Calculated properties

Ni$_{2}$PtTiSi$_{4}$ (Pm), at 10 GPa / DFT-PBE / density of states within about 0.2 eV of the Fermi level: 0.527 states/eV per atom
ordered InSe$_{0.125}$S$_{0.5}$Te$_{0.375}$ (Cmm2) / PET-OMat-S (machine-learned potential) / volume: 30 Å³ per atom
open-framework Si (Si24), -1.5% biaxial strain in the (001) plane / PET-OMat-S (machine-learned potential) / energy relative to the unstrained cell: 5.735 meV/atom / mean in-plane stress, positive in tension: -2.814 GPa
cubic Ba2BiTaO6 (Fm-3m) / PET-MAD-S 1.6+D3(BJ) (machine-learned potential) (remark: without LO-TO splitting) / highest zone-center phonon frequency: 792 cm⁻¹
Ga$_{3}$In$_{4}$P$_{5}$As$_{2}$ (R3m) / PET-OMAD-S (machine-learned potential) / volume: 24 Å³ per atom
VTiCa$_{2}$O$_{6}$ (P4/mmm), at 3 GPa / CHGNet 0.3.0 (machine-learned potential) / volume: 11 Å³ per atom
GaAlSb2 (P3m1) / DFT-PBEsol (remark: doubtful: the gap is so narrow that the bands may be crossed or inverted) / theoretical band gap: 0.1 eV
Ta$_{3}$Al$_{3}$N$_{8}$ (Pm) / PET-OMat-S+D3(BJ) (machine-learned potential) / lowest optical phonon at the zone centre (negative if imaginary): 37.93 cm⁻¹
PbAg$_{2}$O$_{2}$ (C2/c) / vdW-DF2 / mean electron effective mass: 0.76 electron masses
κ-AlFe$_{3}$C / DFT-PBE (remark: doubtful) / lowest optical phonon at the zone centre (negative if imaginary): 166.7 cm⁻¹
HfSi2O6 (C222), +1.2% shear strain between [100] and [001] / DFT-PBE / energy relative to the unstrained cell: 0.116 meV/atom / shear stress: 0.204 GPa
TiSiO$_{4}$ (Pmma) / DFT-PBE / theoretical band gap: 3.3 eV
D022 Al$_{3}$V (I4/mmm), +3.6% biaxial strain in the (001) plane / DFT-r2SCAN (remark: without LO-TO splitting) / highest zone-center phonon frequency: 347 cm⁻¹
WAg (Pm-3m) / r²SCAN+rVV10 / theoretical band gap: 0.0 eV
Sn$_{3}$Ge$_{2}$Si (P3m1) / DFT-PBE / volume: 29 Å³ per atom
MnCdKF$_{6}$ (Imma) / PBE+U / formation energy: -2.8 eV per atom